DFT results

Formula & Space group & Case & Theory & Remark & Result \\
\hline
gaseous AsO2H & - & name: hydridodioxoarsenic & CCSD(T)//ωB97X-D3(BJ) & not checked against measurements & vertical ionization energy 11.92 eV; adiabatic ionization energy 11.48 eV; vertical electron affinity 0.60 eV; adiabatic electron affinity 1.95 eV; anion vertical detachment energy 2.90 eV \\
bare Al(111) slab & - & surface Al atom (bonded to 7 Al, and to 2 O of the adsorbate; 0.1 Å above the adsorbate-free surface's top heavy atom; one of 2 alike) beside reacted O3 (split into 3 × O (on Al)), adsorbed at an areal density of 0.91/nm² & RPBE ΔSCF on r2SCAN+rVV10 geometries & its lab check passed, but had no case like this; other products may be lower & core-level Al 2p3/2 binding energy (from the Fermi level, calibrated to one measured line) 73.55 eV; core-level Al 2p3/2 binding-energy shift (relative to the substrate's own line) 0.90 eV \\
perovskite-type ScRh$_{3}$B & - & r2SCAN-relaxed structure & PBEsol + Boltzmann transport with a constant mean free path & the same calculation in r2SCAN missed its lab check & ordinary weak-field Hall coefficient at 295 K (negative if electron-like) 1.27 ×10⁻¹⁰ m³/C \\
a-InZnO (In:Zn = 1:1) & - & O atom (bonded to 2 In and 2 Zn at 2.02 to 2.20 Å) (the lower in coupling of 2 such), defect-free quenched configuration #1 & HSE06 on r2SCAN geometries & such values missed their lab check; a learned potential made the glass & quadrupole coupling C_Q of ¹⁷O -3.55 MHz \\
amorphous Al2O3 with 7.2 OH per nm² & - & Ru atom (bonded to 8 C) of intact adsorbed RuCpEt(CO)2, coverage 0.90 per nm² & r2SCAN on r2SCAN+rVV10 geometries & one small patch, and a learned potential made the glass; the surface is metastable, as it has a lower form & Bader charge of Ru (ground state) 0.77 e; Bader charge of Ru (with the core hole, counting its charge) 0.42 e; adsorbate's gain of Bader electrons with the core hole (which overstates the charge transfer) 0.07 \\
hydrogen-passivated silicon (001) 2×1 surface at +3.0% strain parallel to the surface & - & reaction Ge (second layer) + Si (top layer) → Ge (top layer) + Si (second layer) (direct exchange between the top two layers; the two bonded atoms swap places directly, with no adatom or vacancy to help), periodic surface cell, 2.51 nm² & transition-state theory on HSE06-D3(BJ)//r2SCAN+rVV10 & not checked against measurements & log10 of the rate constant of crossing the barrier in s⁻¹ (400 °C) -12.5; log10 of the rate constant of crossing the barrier in s⁻¹ (600 °C) -6.3; log10 of the rate constant of crossing the barrier in s⁻¹ (800 °C) -2.5; log10 of the rate constant of crossing the barrier in s⁻¹ (1000 °C) 0.2 \\
gaseous AlMe2(O2CH) & - & name: (formato)dimethylaluminium & ωB97M-V without VV10//ωB97X-D3(BJ) & - & dipole moment 1.16 D \\
cubic Si (silicon) & Fd$\bar{3}$m, #227 & Co interstitial at the (111) ISF, q = +1 & r2SCAN & not checked against measurements & segregation energy (on the lowest site in the fault, negative if bound) 0.006 eV; segregation energy (on the lowest site near the fault, negative if bound) -0.002 eV \\
the aqueous equilibrium [MoO2(C2O4)(H2O)2] + C2H2O4 ⇌ [MoO2(C2HO4)2(H2O)2] & - & ligand, in any protonation state: oxalate & ωB97M-V/C-PCM//B3LYP-D4 with no outer waters & not checked against measurements, and ωB97M-V/SMD's mean absolute error on binding constants is 8.1 log units & log10 of the equilibrium constant at 25 °C -2.9 \\
gaseous Cu(allyl)2 & - & name: bis(allyl)copper & binary-encounter-Bethe (BEB) theory on Hartree-Fock orbitals with an ωB97M-V threshold & not checked against measurements; its ionization threshold is unsure; Hartree-Fock's electronic state may differ from DFT's & electron-impact ionization rate coefficient (Maxwellian electrons, kT = 2 eV) 1.2e-15 m³/s; electron-impact ionization rate coefficient (Maxwellian electrons, kT = 3 eV) 6.1e-15 m³/s; electron-impact ionization rate coefficient (Maxwellian electrons, kT = 5 eV) 2.9e-14 m³/s; electron-impact ionization rate coefficient (Maxwellian electrons, kT = 10 eV) 1.3e-13 m³/s \\
cubic TaC (tantalum carbide) & Fm$\bar{3}$m, #225 & bound O–vacancy pair, with the vacancy on the Ta site,, O with 5 Ta in its coordination shell, host C pushed out of the lattice sites, energy to create the vacancy included, O supplied by O$_{2}$ gas, Ta removed to a pure Ta reservoir & r2SCAN & not checked against measurements & solution energy (without zero-point energy) 2.54 eV; solution energy (with zero-point energy) 2.55 eV \\
the first transition state in the aqueous cleavage of the Si-O bond of Si(CH3)2(OH)-OSi(OH)3 (a cluster model of a low-k organosilicate) by OH⁻ & - & 3 further explicit waters, etchant at 1 mol/L, associative path; at this point: Si-O forms & B3LYP-D4/C-PCM & - & Si-O distance (bond to the leaving group) 1.654 Å; magnitude of the imaginary frequency 156 cm-1; Si-O distance (forming bond) 2.387 Å; angle between the forming bond and the bond to the leaving group 79 degrees \\
amorphous In-Zn oxide (In:Zn = 5:1) & - & In atom (neighbours O at 2.11, 2.13, 2.14, 2.19 and 2.24 Å; H at 1.92 Å; nearest metal In at 3.07 Å; 1.92 Å from the defect) at interstitial H (charge -1; as H on metal; nearest metals In at 1.9 Å, In at 1.9 Å, In at 2.1 Å, In at 3.0 Å and In at 3.2 Å) & HSE06 on r2SCAN geometries & such values missed their lab check, which had only other elements; a learned potential made the glass; usually not the lowest form at this charge & quadrupole coupling C_Q of ¹¹⁵In 132 MHz; field-gradient asymmetry η 0.50 \\
Pca21-phase Hf$_{0.5}$Zr$_{0.5}$O$_{2}$ with W on 6.25% and vacancies on 3.12% of the cation sites, the vacancies compensating the dopant charge & - & at zero stress, one Zr$_{15}$Hf$_{14}$W$_{2}$O$_{64}$ SQS realization, spatially uniform switching, roles of polar and spacer layers exchanged & r2SCAN+rVV10 & - & mean travel of the anions relative to the cations 0.594 Å; effective charge of an anion over its travel -1.97 e \\
Cu monomer on Ta(110) with a quarter of the first-layer atoms replaced by Mo & - & - & PBEsol & not checked against measurements; the added element's arrangement is assumed & hopping diffusion barrier in the easiest direction 0.448 eV \\
bond-breaking step that turns adsorbed HCN into adsorbed CN plus hydrogen adatom on Al/Rh-terminated RhAl(110) & - & - & optB88-vdW//rev-vdW-DF2 & not checked against measurements & reaction energy (each species adsorbed separately) -0.18 eV \\